Computed values

Formula & Space group & Functional & Bulk modulus B$_0$ [GPa] \\
\hline
PbSn$_2$Si$_5$ & Cmm2, orthorhombic & PET-OMAD-S (machine-learned potential) & 61 \\
Sn$_4$Mn & Im-3m, cubic & DFT (PBEsol) & 56 \\